Q: What does LDA on r2SCAN+rVV10 geometries give for a freestanding AlN thin film with (10-10) orientation and 6 cation layers derived from the wurtzite structure (P63mc) (3×2 cell, bare, 1 In_Al per 92 Å² cell, dopants in the middle layers) (remark: not checked against measurements)?
A: The solution energy (taking up wurtzite InN and giving off wurtzite AlN) is 0.473 eV per In and the magnitude of the change on doping in the vacuum-level step is 0.04 eV.

Task: estimate the r2SCAN on r2SCAN+rVV10 geometries result for a freestanding GaN thin film with (10-10) orientation and 6 cation layers derived from the wurtzite structure (P63mc) (2×1 cell with bare faces: 1 In substituted for Ga, 33 Å² cell, dopant layer = 2nd cation layer from the surface) (remark: not checked against measurements).
Answer: solution energy (taking up wurtzite InN and giving off wurtzite GaN) 0.297 eV per In and change on doping in the vacuum-level step (face near the dopants minus far face) -0.18 eV